Calculated properties

| formula | method | electrons per atom (filled shells, O 2p) | band centre from the valence band top (filled shells, O 2p) [eV] |
|---|---|---|---|
| adamite-type Zn2(PO4)(OH) | r2SCAN meta-GGA | 5.2 | -3.54 |